Calculations on extra O atom at an interstitial site near the amorphous HfO₂/amorphous In₂O₃ interface (interface 1, depth 1.4 Å into a-In₂O₃, CN(In) = 2 and CN(O) = 1 for charge +2, CN(In) = 4 for charge -2) with HISS (remark: one site in one model; a metastable level in HSE06; not converged with the cell's size; the same calculation in HSE06 missed its lab check) yield a thermodynamic charge-state transition energy (-1/-2) measured from the valence band top of amorphous In₂O₃ of 1.62 eV.